Simulation summary

At the transition-state theory on r²SCAN+rVV10 level, a lead adatom on iridium (111) (remark: this method missed its lab check on barriers; only a scale, as the barrier is under 3 kT) shows a hop frequency per pathway in the easiest direction at 100 °C of 4.7e+10 s⁻¹, a hop frequency per pathway in the easiest direction at 250 °C of 1.1e+11 s⁻¹ and a hop frequency per pathway in the easiest direction at 400 °C of 1.7e+11 s⁻¹.

At the transition-state theory on PBEsol with r²SCAN+rVV10's prefactor level, a single Mn adatom on Cu(100) under 3% of biaxial compression (remark: not checked against measurements) shows a hop frequency per pathway in the easiest direction at 25 °C of 65000 s⁻¹, a hop frequency per pathway in the easiest direction at 100 °C of 2.3e+06 s⁻¹, a hop frequency per pathway in the easiest direction at 250 °C of 1.3e+08 s⁻¹ and a hop frequency per pathway in the easiest direction at 400 °C of 1.3e+09 s⁻¹.